## Cu2O(100) model of Cu native oxide with 5.6 bridging OH nm⁻² compared with amorphous SiO2 with 4.1 OH nm⁻², initial uptake of MoO2Br2 with no inhibitor, under 10 Pa of precursor
transition-state theory on optB88-vdW//r2SCAN+rVV10 (no better than guessing on published processes) results
remark: r2SCAN+rVV10 missed its lab check on sticking probabilities; first steps on ideal surfaces, not a film's selectivity; one patch of a glass that a learned potential made; the limits are for a further step that takes 1 s or no time; the slab has a lower form; this approach missed its lab check on selectivity
lower limit of log10 of the uptake rate on oxidised Cu over that on SiO2 (250 °C): 1.7
lower limit of log10 of the uptake rate on oxidised Cu over that on SiO2 (400 °C): 1.5
lower limit of log10 of the uptake rate on oxidised Cu over that on SiO2 (550 °C): 1.4
upper limit of log10 of the uptake rate on oxidised Cu over that on SiO2 (250 °C): 4.6
upper limit of log10 of the uptake rate on oxidised Cu over that on SiO2 (400 °C): 4.9
upper limit of log10 of the uptake rate on oxidised Cu over that on SiO2 (550 °C): 4.3